DFT results

## AcInSe2 (P21/m)
MN15-L results
electron band mass: 0.46 m_e

## AsSe3S2F (P1)
HSE06+D3(BJ) results
electron band mass: 0.75 m_e

## BeHgMg2Se4 (R3m)
r2SCAN results
electron band mass: 0.16 m_e

## orthorhombic In2Ga3P3Te2Se (Pmm2)
SCAN results
remark: doubtful
electron band mass: 0.11 m_e

## tetragonal B3N2P (I-4m2)
GFN1-xTB (tight binding) results
electron band mass: 1.35 m_e

## orthorhombic ordered In0.5Al0.5P0.75Sb0.25 (Amm2)
PBEsol results
electron band mass: 0.12 m_e

## SrB2ZrS3O3 (P1)
PBEsol results
remark: doubtful
electron band mass: 2.00 m_e

## orthorhombic RbCN (Pmmn)
r2SCAN results
electron band mass: 1.18 m_e